{"compound": "Cr-Ni-Pd compound Cr2NiPd8", "space_group": "C2/m", "method": "r2SCAN", "resistivity times mean free path along worst axis [×10⁻¹⁶ Ω m²]": 22.5}
{"compound": "VCrB3 (vanadium chromium boride)", "space_group": "Cmcm", "method": "r2SCAN", "resistivity times mean free path along worst axis [×10⁻¹⁶ Ω m²]": 19.5}
{"compound": "Os2B3 (osmium boride)", "space_group": "P63/mmc", "method": "r2SCAN", "resistivity times mean free path along worst axis [×10⁻¹⁶ Ω m²]": 23.6}
{"compound": "WCrRh6", "space_group": "P-6m2", "method": "r2SCAN", "resistivity times mean free path along worst axis [×10⁻¹⁶ Ω m²]": 12.4}
{"compound": "Ba-Cu-Zn-Sn compound Ba2CuZn3Sn4", "space_group": "P-4m2", "method": "r2SCAN", "resistivity times mean free path along worst axis [×10⁻¹⁶ Ω m²]": 40.6}
{"compound": "Mg3Ni2Ga3", "space_group": "Cmcm", "method": "r2SCAN", "resistivity times mean free path along worst axis [×10⁻¹⁶ Ω m²]": 19.5}
{"compound": "La3SbPO", "space_group": "P21/m", "method": "r2SCAN+rVV10", "resistivity times mean free path along worst axis [×10⁻¹⁶ Ω m²]": 56.1}
{"compound": "MgIn2Ga2", "space_group": "P4/mbm", "method": "r2SCAN", "resistivity times mean free path along worst axis [×10⁻¹⁶ Ω m²]": 10.7}